GeCr$_2$SiTe$_6$ (R3, #146) was studied in rVV10, where its B$_0$ equals 32 GPa.

PdNi3GeSi (Pmma) was studied in PET-OMat-S (machine-learned potential), where its volume equals 12.6 Å3/atom.

Within PBE, Mo$_4$AlSe$_8$ (F$\bar{4}$3m, #216) is found to have a D(E) averaged from about 0.4 eV below to about 0.4 eV above E$_F$ of 0.376 states/eV per atom, a degree of spin polarisation around E$_F$ of -26.40 % and a largest atomic spin magnetic moment of 0.205 μB.

rock-salt CsH (Fm-3m) was studied in PBEsol, where its arithmetic mean of the Voigt and Reuss shear moduli equals 7.49 GPa, its VRH Young's modulus equals 18.02 GPa, its elastic modulus C$_{11}$ equals 26.25 GPa, its elastic modulus C$_{12}$ equals 2.01 GPa and its elastic modulus C$_{44}$ equals 5.37 GPa.

Within PBE, ZrWO5 (I4mm) is found to have a formation enthalpy of -2.58 eV atom⁻¹.

Within PET-OMat-S (machine-learned potential), PbSi$_4$C$_5$ (R3m, #160) (biaxially strained by -2.4% in the (0001) plane) is found to have a volume of 11.4 Å3/atom.

Within PBEsol, Sn3Se2Te (P-3m1) (-0.75% biaxial strain in the (0001) plane) is found to have a volume of 27.5 Å3/atom.

Within rVV10, SnPb$_3$Se$_2$Te$_2$ (Pm, #6) is found to have a theoretical density of 7.208 g cm⁻³, a mean nearest-neighbor separation of 3.071 Å, a lattice parameter a of 4.608 Å, a lattice parameter b of 4.518 Å, a c lattice constant of 12.76 Å and an interaxial angle β in the conventional cell of 90.64 degrees.

Within PW91, KCuH$_2$O$_2$ (C2, #5) is found to have an electron effective mass m* of 0.83 m_e.

Ga2Ge2Te5 (P-3m1) was studied in rVV10, where its formation enthalpy equals -0.12 eV atom⁻¹.

Zr$_2$Cu (I4/mcm, #140) was studied in MACE-MPA-0 (machine-learned potential), where its lowest optical phonon frequency at Γ (imaginary shown as negative) equals 66.45 cm⁻¹.

Within PBE+D3(BJ), TaVO$_5$ (P2$_1$/m, #11) ([100]–[010] shear strain: +2.4%) (remark: doubtful: the cell may not be fully relaxed) is found to have an electron effective mass m* of 1.70 m_e.

ScInN$_2$ (P4/mmm, #123) was studied in PBE, where its relative energy vs. R$\bar{3}$m ordering equals 35.03 meV atom⁻¹.

Heusler TiCo$_2$Sn (Fm$\bar{3}$m, #225) was studied in LDA (remark: doubtful), where its D(E) averaged from about 0.2 eV below to about 0.2 eV above E$_F$ equals 0.891 states/eV per atom.

W3MoSe5Te3 (P3m1) was studied in HSE06, where its calculated direct band gap equals 0.934 eV.

Within PBE+D3(BJ), 1T-SnSSe (biaxially strained by +0.5% in the (0001) plane) is found to have a directionally averaged hole effective mass (harmonic mean) of 0.679 m_e, a strain-induced change in total energy of 0.454 meV atom⁻¹ and a mean biaxial stress (tension positive) of 0.627 GPa.